Q: What does r2SCAN give for TaBa3NaO6 (space group R-3c)?
A: The mean surface energy of the equilibrium shape is 0.89 J/m², the share of the equilibrium shape on its main form of face is 43 %, the flatness of the equilibrium shape is 1, the elongation of the equilibrium shape is 1.13, the sphericity of the equilibrium shape is 0.95 and the formation energy of a 5 nm particle is -2.868 eV per atom.

Q: What does r²SCAN+rVV10 give for the (01-1) surface of Si3O3(PO4)2 (space group P1) (remark: may be polar)?
A: The surface energy is 1.5 J/m2.